According to WC, an InGeTe$_3$(010) slab [P2$_1$/m] (6.4 Å thin film) (remark: doubtful: it includes the strain energy of another functional's geometry) has a surface energy of 0.43 J/m2.
At the DFT (LDA) level, neutral antisite tellurium on the sulfur sublattice (Te$_\text{S}$) (site 2 of 5) in ZrMo$_3$S$_5$Te$_3$ [P3m1] (supercell size: 36 atoms) shows a density of states within about 0.4 eV of the Fermi level of 0.284 states/eV per atom and a largest spin moment on one atom of 0.001 μB.
At the HSE12 level, a La$_2$PtAl(11$\bar{2}$0) slab [R3m] (11.3 Å thin film) shows a density of states within about 0.2 eV of the Fermi level of 0.615 states/eV per atom.
At the SOGGA11 level, Au$_5$Ag$_4$Zn$_4$ [P$\bar{1}$] (remark: doubtful) shows a density of states within about 0.4 eV of the Fermi level of 0.308 states/eV per atom.
At the DFT-r2SCAN level, a neutral potassium vacancy (V$_\text{K}$) (14-fold site) in K$_5$PtAuO$_2$ [P4/mmm] (supercell size: 36 atoms) shows a net spin moment of the cell of 1.001 μB and a largest spin moment on one atom of 0.222 μB.
At the DFT-r2SCAN level, a NbCr(110) slab [Pm$\bar{3}$m] (4.3 Å thin film) shows a mean distance to the nearest neighbour of 2.590 Å, a distance between the film's outermost nuclei of 2.327 Å and a shortest distance between two atoms of 2.590 Å.
According to DFT-r2SCAN, a RaAg$_2$SnSe$_4$(001) slab [I222] (8.5 Å thin film) has a computed band gap of 1.41 eV.
At the HISS level, a BaOsF$_6$(11$\bar{2}$0) slab [R$\bar{3}$] (7.5 Å thin film) shows a largest spin moment on one atom of 1.224 μB.
At the DFT-r2SCAN level, RbYTlInI$_6$ [R3] shows an elastic Debye temperature of 69.54 K.
At the DFT-HSE06 level, an iridium substitutional on ruthenium (Ir$_\text{Ru}$) in Ca$_2$La$_2$Ru [P2/m] (sublattice concentration 1/6) shows a density of states within about 0.4 eV of the Fermi level of 0.750 states/eV per atom.
According to SevenNet-0 (machine-learned potential), PtNi2Cu3 [P-6m2] has a lowest optical phonon at the zone centre (negative if imaginary) of 41.11 cm⁻¹.
According to DFT-r2SCAN, an arsenic substitutional on germanium (As$_\text{Ge}$) in Ni$_2$Ge [P6$_3$/mmc] (sublattice concentration 1/12) has a density of states within about 0.4 eV of the Fermi level of 0.558 states/eV per atom.
According to DFT-r2SCAN, a cobalt substitutional on palladium (Co$_\text{Pd}$) (site 2 of 2) in VPd$_3$Au$_{12}$ [P4/mmm] (sublattice concentration 1/6) has a density of states within about 0.4 eV of the Fermi level of 0.447 states/eV per atom, a spin polarisation near the Fermi level of 20.41 %, a net spin moment of the cell of 8.319 μB and a largest spin moment on one atom of 2.652 μB.
According to DFT (LDA), Cu$_4$Si [I4/m] has a density of states within about 0.2 eV of the Fermi level of 0.251 states/eV per atom.
According to HSEsol, a Zr$_2$Pt$_2$Ga(100) slab [C2/c] (13.3 Å thin film) has a density of states within about 0.2 eV of the Fermi level of 0.532 states/eV per atom.
At the DFT-PBEsol level, a neutral Fe-on-Ga antisite in FeCo2Ga4 [I4/mmm] (28-atom cell) (remark: doubtful: two programs disagree under PBEsol) shows a density of states within about 0.4 eV of the Fermi level of 0.577 states/eV per atom, a net spin moment of the cell of 5.293 μB and a largest spin moment on one atom of 2.776 μB.
At the PET-OMat-S (machine-learned potential) level, MnRhPtAl [F$\bar{4}$3m] shows a volume of 14.3 Å³/atom.
According to HISS+SOC, a HfSn$_2$GeO$_8$(010) slab [Cmmm] (10.0 Å thin film) (remark: doubtful: it includes the strain energy of another functional's geometry) has a surface energy of 1.35 J/m2.
At the DFT-HSE06 level, a NbNiAl$_2$(110) slab [P4/mmm] (4.0 Å thin film) shows a work function of 4.42 eV.
At the DFT-HSE06 level, a germanium substitutional on indium (Ge$_\text{In}$) in Hf$_3$Zr$_3$In [P6$_3$/m] (sublattice concentration 1/4) shows a density of states within about 0.4 eV of the Fermi level of 0.648 states/eV per atom.
According to SOGGA, a MgZrSb(100) slab [P4/nmm] (10.8 Å thin film) has a computed band gap of 0.00 eV.
According to BEEF-vdW, ScAu$_2$Zn [Fm$\bar{3}$m] has a density of states within about 0.4 eV of the Fermi level of 0.542 states/eV per atom.
According to DFT-r2SCAN, a beryllium substitutional on bismuth (Be$_\text{Bi}$) in Bi$_2$O$_2$Se [I4/mmm] (sublattice concentration 1/10) has a lattice constant a of 3.829 Å, a lattice constant c of 12.46 Å, a mean distance from the doped site to its 4 nearest neighbours of 1.755 Å and a change in volume per atom of -1.848 %.
At the DFT-PBEsol level, CoPd$_5$ [Cmmm] shows a density of states within about 0.2 eV of the Fermi level of 1.408 states/eV per atom, a spin polarisation near the Fermi level of -53.95 %, a shear modulus (Hill average) of 76.50 GPa, a Young's modulus (Hill average) of 204.1 GPa, a largest spin moment on one atom of 2.159 μB and a Poisson's ratio (Hill average) of 0.334.
At the DFT-r2SCAN level, Si substituting for As in RaCd2As2 [P-3m1] (16.7% Si) shows a lattice constant a of 4.568 Å, a lattice constant c of 7.968 Å, a mean distance from the doped site to its 4 nearest neighbours of 2.688 Å and a change in volume per atom of -0.152 %.
According to optB88-vdW, neutral carbon at an interstitial site (C$_\text{i}$) in Nb$_{11}$W$_5$ [Pm$\bar{3}$m] (32-atom cell, W-rich growth conditions) (remark: doubtful: it includes the strain energy of another functional's geometry) has a formation energy of -0.40 eV.
At the PET-MAD-S 1.6 (machine-learned potential) level, a silicon substitutional on arsenic (Si$_\text{As}$) in Ga$_4$N$_2$PAs [Amm2] (sublattice concentration 1/6) shows a substitution energy of 1.14 eV.
According to DFT-PBEsol, a Ti$_2$Al(10$\bar{1}$0) slab [P$\bar{6}$2m] (8.7 Å thin film) has a surface energy of 1.91 J/m2.
According to DFT-HSE06, Hf substituting for V in VNbO4 [Pmma] (1 in 4) (remark: doubtful: it includes the strain energy of another functional's geometry) has a substitution energy of -1.99 eV.
According to PET-OMAD-S (machine-learned potential), Cd$_5$HgS$_3$Te$_2$Se [Cm] has a volume of 28.3 Å³/atom.
At the HSEsol level, a barium substitutional on calcium (Ba$_\text{Ca}$) (next to 8 Ge and 4 Pt) in Ca$_2$PtGe$_3$ [P6/mmm] (sublattice concentration 1/8) shows a density of states within about 0.4 eV of the Fermi level of 0.217 states/eV per atom.
According to PET-MAD-S 1.6 (machine-learned potential), neutral antisite antimony on the tellurium sublattice (Sb$_\text{Te}$) (site 2 of 3) in a sheet of Sb$_4$STe$_5$ (pure-element reservoirs, 40-atom supercell) has a formation energy of 0.39 eV.